Calculated properties

copper dichromate [P21, no. 4] by r2SCAN+U+rVV10 → shear modulus 17 GPa, Young's modulus 40 GPa
HfRh [Cmcm, no. 63] by r²SCAN → shear modulus 32.6 GPa, Young's modulus 92.3 GPa
Mg5Pd6Si [Cmmm] by r²SCAN → shear modulus 32 GPa, Young's modulus 87 GPa
BaSrNdAlSe5 [Fmmm] by r²SCAN → shear modulus 31 GPa, Young's modulus 77 GPa
AsGaNi5 [P4/mmm, no. 123] by r²SCAN → shear modulus 85 GPa, Young's modulus 222 GPa
Ag2In2TeS3 [C2] by r2SCAN+rVV10 → shear modulus 13 GPa, Young's modulus 37 GPa
Cd2GeP4Sn [I-4, no. 82] by r²SCAN → shear modulus 35 GPa, Young's modulus 89 GPa
BiRh2Te3 [P21, no. 4] by r²SCAN → shear modulus 56 GPa, Young's modulus 141 GPa